Computed values

α-cristobalite SiO₂(101) with 4.9 F per nm², further modified by adding HF (1.2 per nm²), recoil ejection of H2O from the surface, kick along the outward normal to the group H2O as a whole, which has no covalent bonds to the surface and whose O lies 0.46 Å below the highest atom, 1.63 nm² cell at 0 K, one trajectory after a recoil of 0.2623 eV by r2SCAN molecular dynamics (remark: may be off, as the trajectory didn't conserve energy well) → restoring force on H₂O at 31.3 fs 0.07 eV/Å, restoring force on H₂O at 62.8 fs 0.06 eV/Å, restoring force on H₂O at 97.3 fs 0.03 eV/Å, restoring force on H₂O at 133.3 fs 0.01 eV/Å, restoring force on H₂O at 169.3 fs 0.03 eV/Å
surface step Al(C₂H₅)₃* + CuCl* → Al(C₂H₅)₃Cl* + Cu* on the Al/Cu-terminated (001) surface of η2-CuAl, indexed with b < c < a by RPBE//rev-vdW-DF2 (remark: this method puts whole depositions too far uphill) → reaction energy relative to isolated adsorbed species, without coadsorbate interactions 0.28 eV
Zr diffusion along the coincidence interface of Cu(001) with TiN(001), matched at 13:9 surface cells, rotated by 33.7°, TiN strained by 1.5% and 1.5% by DFT-PBEsol (remark: the same calculation in r2SCAN missed its lab check; an idealized interface) → E(substitutional Zr) − E(most stable Zr state there) 0.01 eV, ΔE(Zr_Cu–V_Cu) vs. the lowest-energy Zr configuration there 0.00 eV, excess energy of interstitial or interstitialcy Zr over the most favorable Zr state there 0.20 eV
ruthenium dioxide in #136, rutile-type structure, in tension along [110], other stresses relaxed by DFT-r2SCAN (remark: run without spin, though a magnetic state lies lower at the highest stress; past the first instability in r2SCAN) → lowest normal-mode frequency of a small supercell at tensile strain ε = 5% (centre-of-mass translations omitted, negative for an unstable mode) -3.73 THz, lowest normal-mode frequency of a small supercell at tensile strain ε = 6.2% (centre-of-mass translations omitted, negative for an unstable mode) -6.43 THz, lowest normal-mode frequency of a small supercell at tensile strain ε = 8.8% (centre-of-mass translations omitted, negative for an unstable mode) -7.17 THz
Ge dangling bond with three Ge back-bonds in the near-interface region of Ge(001) covered by Al₂O₃, 0.7 Å into the Ge from interface 1, the upper (001) face of Ge against Al2O3, total charge 0, reaction: Ge-H → bare Ge + H on a nearby anion by HISS (remark: one path at one site in one model; not checked against measurements) → activation barrier in the forward direction 0.13 eV, backward barrier 1.37 eV, total-energy change from initial to final state -1.24 eV
wurtzite-phase Zn₀.₆₇Mg₀.₃₃O (0001) layer between two grounded Ti (0001) contacts, 8 cation planes thick, ordered alloy with zigzag chains of the rarer cation, hcp Ti strained to fit the film, single domain by PBEsol with a finer k-mesh on r2SCAN+rVV10 geometries (remark: the same calculation in r2SCAN+rVV10 missed its lab check; an electrode reconstructed; an interface reacted; a band edge is near the Fermi level in r2SCAN+rVV10, so carriers may spill into the film; includes any change in the interface's bonding) → ΔΦB for electrons (P away from electrode − P toward electrode) -0.18 eV
the reactant complex of the gas-phase protolysis ScCp2Cl + N2H4 → Sc(NH2NH)CpCl + CpH, singlet by ωB97M-V//ωB97X-D3(BJ) (remark: not checked against measurements) → enthalpy relative to the separated reactants at 298 K -105.5 kJ/mol
monoclinic hafnium oxide in #14, pair made of Al on the Hf site and Sc on the Hf site, charge -1, spin 1/2, about C1 symmetry, nucleus: O with 1 Al at 1.87 Å, 1 Hf at 2.12 Å and 1 Sc at 2.76 Å, with the most spin by PBEsol on HSE06 geometries (remark: this charge is never the stable one) → a_iso(¹⁷O) -33.4 MHz, ¹⁷O dipolar hyperfine coupling T (A∥ = a_iso + 2T) -81.5 MHz, quadrupolar coupling constant χ of oxygen-17 -8.49 MHz, net unpaired spin inside the atomic Voronoi polyhedron 0.536 electrons
Sc_Nb defect 4.6 Å below the Nb(110) surface by BEEF-vdW on rescaled rev-vdW-DF2 geometries (remark: the same calculation in rev-vdW-DF2 missed its lab check on pure metals) → E_f(Sc_Nb) with respect to solid Sc and Nb 0.60 eV
a Ga dangling bond (backed by two As and one O) near the interface of Al2O3 on cation-terminated In0.5Ga0.5As(001), 0.5 Å into the In0.5Ga0.5As from interface 2, the lower cation-terminated (001) face of In0.5Ga0.5As against Al2O3, total charge 0, reaction: among the atoms of Ga-H + H′2, a step that breaks In-H and H-H and forms Ga-H, In-O and H-H by DFT-HSE06 (remark: one path at one site in one model; a more direct path may be much lower; not checked against measurements) → backward barrier 0.76 eV
magnesium oxide, pair made of Ga on the Mg site and N on the O site, charge +1, spin 1/2, about C2v symmetry, nucleus: O with 6 Mg at 2.08 to 2.12 Å, 3.01 Å from the atom with the most spin, mean of 2 alike by PBEsol on HSE06 geometries → a_iso(¹⁷O) 1.41 MHz, ¹⁷O dipolar hyperfine coupling T (A∥ = a_iso + 2T) -0.12 MHz, quadrupolar coupling constant χ of oxygen-17 0.41 MHz, net unpaired spin inside the atomic Voronoi polyhedron -0.002 electrons
the aqueous oxidation of the Si-Si bond of SiH(OH)-Si on an edge of a ten-atom cage cut from silicon and capped with H, as on a (100) face (a cluster model of silicon) by ClO⁻, 3 further explicit waters, etchant at 1 mol/L, multistep oxidation by r2SCAN-D4/SMD//B3LYP-D4 (remark: this method missed its lab check; only the oxidant's O transfer was searched, and its Cl transfer may be much faster) → effective activation Gibbs energy at 25 °C (maximum rise above the lowest preceding minimum, reactants included) 34.3 kJ/mol, per-bond log10 TST rate (rate in s⁻¹) for 1 M etchant at T = 25 °C 6.8
perovskite BaZrO₃ with 2 substitutional Sc_Zr and 1 V_O in 8 formula units, lowest arrangement found, stress-free, space group Amm2, pseudocubic axes a ≤ b ≤ c, single domain at 0 K and fixed strain by DFT-PBEsol (remark: not checked against measurements; functionals disagree on whether it's polar; its symmetry isn't settled) → εr along c between E = −1 and +1 MV/cm 51.7, induced polarization along c at 1 MV/cm 4.49 μC/cm2, energy storage density at 1 MV/cm along c 2.23 J/cm³
Ti substituting for Co at the Σ9 (221)[1-10] symmetric tilt grain boundary in fluorite CoSi2, one solute atom per 1.27 nm² by DFT-r2SCAN (remark: not checked against measurements; the fracture surfaces are metastable) → Rice-Wang embrittlement energy per solute atom, signed negative for embrittlers and positive for cohesion enhancers, solute at its lowest-energy site on either fracture surface 0.41 eV, change in the Griffith work of interfacial separation due to the solute (most stable site on either fracture surface) 0.05 J/m^2, free-surface segregation energy from its most stable form, off the lattice sites beside an empty Co site, in bulk CoSi2 (negative if bound) (solute at its most stable site on either fracture surface) -1.63 eV
α-alumina, As on the O site, net spin 0 μB at charge +3 and 1 μB at charge +2, in a metastable form at charge +3 by HISS (remark: it has rearranged away from the named sites; one charge is never the lowest (negative U); this method missed its lab check) → (2+/3+) defect level above the top of the valence band 3.63 eV, (2+/3+) defect level below the bottom of the conduction band 5.82 eV
4H-SiC(11-20), clean before adsorbing 22.4 O nm⁻², 1.07 nm² cell by r2SCAN+rVV10 (remark: a lower structure may exist; a rebuilt layer, which a real surface needn't reach) → total number of ruptured back bonds in the cell 26
silicon, pair made of substitutional Se and substitutional Zn, net spin 1 μB at charge +1 and 0 μB at charge 0 by DD-r2SCAN → (0/+) defect level above the top of the valence band 0.03 eV, (0/+) defect level below the bottom of the conduction band 1.12 eV
Al adatom on free-standing monolayer SnO by DFT-HSE06 (remark: the defect holds the carrier little better than the perfect sheet does; the same atoms are lower as another defect; such values missed their lab check) → (+/2+) defect level above the top of the valence band -0.09 eV, (+/2+) defect level below the bottom of the conduction band 4.08 eV, absolute (+2/+1) transition level (vacuum level = 0) -6.19 eV
H(ads) on Ir(211) predosed with O to 5.5 atoms per nm², 1.09 nm² cell by rev-vdW-DF2 (remark: this method missed its lab check on clean surfaces) → formation energy relative to H₂(g) -0.43 eV, adsorption energy relative to that on the clean surface (positive = destabilized) 0.33 eV
O vacancy near the interface of HfO2/SiO2 on Si(001) (model 2), 0.5 Å into the Si from interface 1, the upper (001) face of Si against SiO2, total charge 0, reaction: Si-Si + H2O → Si-OH + H-Si by r2SCAN + transition-state theory with a kT/h prefactor (remark: one path at one site in one model; not checked against measurements) → log10 of the ZPE-corrected forward rate constant in s⁻¹ at 125 °C -3.9, log10 of the ZPE-corrected forward rate constant in s⁻¹ at 400 °C 3.2, log10 of the ZPE-corrected reverse rate constant in s⁻¹ at 125 °C -8.6, log10 of the ZPE-corrected reverse rate constant in s⁻¹ at 400 °C 0.4
β-phase Si₃N₄ (0001) surface functionalized with NH₂ at 6.0 groups/nm² and NH at 6.0 groups/nm², etch step (*N)2HfF2 + HCl(g) → (*N)HfClF2 + *NH (HCl breaking the Hf-N back bond; once the site has reacted with 1 HF; Hf in place of the reacting Si atom; the site also has a dative bond to *NH; the site also has a dative bond to *NH2), 1.50 nm² cell by r2SCAN+rVV10 (remark: a proton is already shared or passed in the adsorbed state) → ΔZPE for reactant adsorption 0.16 eV
amorphous In-Ga-Zn oxide (In:Ga:Zn = 5:1:6), Zn atom (bonded to 4 O; 3.48 Å from the defect) at interstitial H (charge -1; as a hydroxyl; nearest metals In at 2.7 Å, Zn at 2.7 Å, Ga at 2.8 Å, Zn at 2.8 Å and Zn at 3.3 Å) by DFT-r2SCAN (remark: such values missed their lab check; a learned potential made the glass; it may ionize in a larger cell; metals trap two of the electrons, and in HSE06 such forms are almost never as stable as charge +1) → C_Q(⁶⁷Zn) 19.2 MHz, quadrupole asymmetry parameter η 0.51
the reaction H2O* → OH* + H* on Al-terminated NiAl(100) by harmonic transition-state theory on rev-vdW-DF2 (remark: this method missed its lab check on barriers) → log10 of the forward rate coefficient in s⁻¹ at 200 °C 11.2, log10 of the forward rate coefficient in s⁻¹ at 300 °C 11.4, log10 of the forward rate coefficient in s⁻¹ at 400 °C 11.6, log10 of the reverse rate constant in s⁻¹ at 300 °C, per site at unit coverages -2.3, base-10 logarithm of the reactive sticking coefficient at 300 °C 0.0
rock salt Al0.67Sc0.33N with As on 2.08% of the anion sites, stress-free, one quasi-random Al32Sc16N47As cell by r2SCAN+rVV10 (remark: this method missed its lab check) → relative energy with respect to the wurtzite phase 162.5 meV per formula unit